Simulation summary

Cd3MgNaP3 in #160 by r2SCAN => average volume per atom 22.4 Å^3/atom
Li17Mn7O25Se in #8 by r2SCAN+U => calculated smallest valence-to-conduction band separation at the same k-point 1.10 eV
LiP2Sn2 in #166 by r2SCAN => density 4.56 g/cm3, energy above the lowest-energy combination of other phases 15 meV/atom, cohesion energy 3.24 eV per atom, DOS(EF) 0.21 per eV per atom
MnS4Zn3 in #26 by r2SCAN => calculated band gap 2.75 eV
BiI3-type Cl3Cr, u: 6.4, double counting: following, kelvin: 600 by PBEsol+DMFT at 600 K with U = 6.4 eV => magnetic-ion character at the poorer band edge in DMFT, set to 0 if gapless or if a wide band determines the gap 69 %
Cs3NiO6 in #5 by r2SCAN+U => density 3.70 g/cm3
Co3GeMn2 in #71 by r2SCAN => density 8.66 g/cm3, cohesion energy 4.31 eV per atom, DOS(EF) 0.37 per eV per atom
Co2Na2Ni5O14 in #5 by r2SCAN+rVV10 => formation energy from the elements -1.22 eV per atom
HP-Bi2O3 by r2SCAN with spin-orbit coupling => αR (CBM, r2SCAN) 0.26 eV Å, proportion of conduction band edge spin polarization along one axis, r2SCAN meta-GGA 50 %, overall single-axis fraction of the CBM spin texture (r2SCAN) 50 %, r2SCAN VBM valley splitting 0.000 meV
UNbB4 in Pbam by r2SCAN (remark: the magnetic order is undecided) => site magnetic moment (max.) 1.66 μB, magnetization 0.36 T, magnitude of the spin polarisation of the Fermi-level density of states 35 %
Cl4Ta in #12 by G₀W₀@HSE06 => minimum direct energy gap Eg from HSE06-based G₀W₀ 3.27 eV, G0W0 offset of the lowest direct gap above the band gap (HSE06 starting point) 0.01 eV
Lu6B14O21Cl18 in P1 by r2SCAN+rVV10 => calculated smallest valence-to-conduction band separation at the same k-point 4.59 eV